HSE predicts that ZrNb3C3 (space group R3m) has a formation energy of -0.66 eV/atom.

r²SCAN predicts that NbTi3C2 (space group Pm) has a formation energy of -0.72 eV/atom.

r²SCAN predicts that RuIrNi2Al4 (space group Pmm2) has a formation energy of -0.80 eV/atom.

PET-OMat-S (machine-learned potential) predicts that Na2In2SeTe3 (space group C2) has a formation energy of -0.66 eV/atom.

MS2 predicts that TaCo2Al (space group P4/mmm) (remark: doubtful: it includes the strain energy of another functional's geometry) has a formation energy of -0.41 eV/atom.

r²SCAN predicts that strontium zincate (space group Cmcm) has a formation energy of -2.32 eV/atom.

AM05 gives HgGa4P4S (space group R3m) (remark: doubtful: it includes the strain energy of another functional's geometry) a formation energy of -0.38 eV/atom.

DFT-LDA predicts that beta-NaFeO2-type magnesium silicon nitride (remark: doubtful: it includes the strain energy of another functional's geometry) has a formation energy of -1.50 eV/atom.